DFT results

crystal  symmetry  system  theory  remark  lowest optical-branch frequency at the BZ center (negative for an imaginary mode) [1/cm]
monoclinic europium hafnium zirconium phosphide (Eu2HfZrP4)  P2/m, monoclinic  -  r²SCAN  not the ground state  92.73
rock-salt ZrC  Fm-3m, cubic  -1% uniaxial strain along [111]  SG4  -  445.8
B4PAsSb2  R3m  -  r²SCAN  -  82.59
AgZn2InSe4  I-42m  -  GGA-PBEsol  -  44.51